DFT results

Within r2SCAN, V_Ti× (site 1 of 2) in NbRu4Ti3 (#123) (32-atom supercell, referenced to the pure elements) (remark: doubtful) is found to have an energy of formation of 3.15 eV.

the CrCu2Na2Te4(010) surface (#12) (film 4.0 angstroms in thickness) was studied in r2SCAN, where its net spin moment equals 0.22 μB/atom.

Within PBEsol, the AgO2Tl(11-20) surface (#166) (film 5.1 angstroms in thickness) is found to have a surface energy σ of 0.59 J/m2.

Mo_V× (next to 4 Mo, 4 Pd and 6 V) in Mo2PdV3 (#123) (24-atom host supercell) was studied in WC, where its DOS near E_F (about ±0.4 eV) equals 0.981 states/eV per atom.

the F6HgKLi(11-20) surface (#149) (film 5.4 angstroms in thickness) was studied in PBEsol, where its electron affinity equals 7.20 eV.

Within HSE06, Ag2AlMn2S6 (#12) is found to have a net spin moment of 0.64 μB/atom.

the Cu2Ge3Sr3(110) surface (#63) (film 7.9 angstroms in thickness) was studied in r2SCAN, where its work function Φ equals 3.04 eV.

Within r2SCAN, RuTa3 (#123) (remark: doubtful: two programs disagree under PBEsol) is found to have an imaginary part of the refractive index at 589 nm of 3.290 and an imaginary part of the refractive index at 193 nm of 3.043.

NbSn2S5Se (P1) was studied in HSE03, where its DOS near E_F (about ±0.4 eV) equals 0.194 states/eV per atom.

Within r2SCAN, Bi_Sn in rhombohedral CdO3Sn (site fraction 1/8) is found to have an a-axis length of 5.519 Å, a c-axis lattice parameter of 15.02 Å, an average distance from the dopant site to its 6 nearest neighbors of 2.225 Å and a relative variation of the volume per atom of 1.562 %.

B4MoNb4W3 (#8) was studied in r2SCAN, where its DOS near E_F (about ±0.4 eV) equals 0.298 states/eV per atom and its enthalpy of mixing ΔH_mix from the Cmcm end members NbMoB and NbWB equals -0.764 meV per atom.

W_Y× in O4WY (#65) (24-atom supercell, referenced to the pure elements) was studied in MS-PBEl (remark: doubtful: it includes the strain energy of another functional's geometry), where its energy of formation equals 6.21 eV.